Q: What does r2SCAN give for Sc5InN6 in P-3m1, #164?
A: The formation energy is -1.82 eV/atom.